Simulation summary

Crystal  System  Theory  Remark  Initial-state Zn 1s binding-energy shift (relative to its element's mean in the defect-free film) [eV]  Initial-state Zn 1s binding-energy shift (relative to the same atom without the defect) [eV]
amorphous InGaZnO4 of low density (4.75 g/cm³)  Zn atom (neighbours O at 1.91, 1.94 and 2.21 Å; H at 1.55 Å; nearest metal Zn at 2.77 Å; 1.55 Å from the defect) at an O vacancy holding one H (charge -1; as H on metal; the missing O was bonded to 2 In and 1 Zn; nearest metals In at 2.1 Å, In at 2.1 Å, Zn at 2.2 Å, Zn at 2.7 Å and Zn at 3.6 Å)  DFT-r2SCAN  not checked against measurements; a learned potential made the glass; metals trap two of the electrons, and in HSE06 such forms are almost never as stable as charge +1; without the cell's charged background, about 0.2 eV higher per unit of positive charge; with the core hole its sign may differ  0.07  -0.04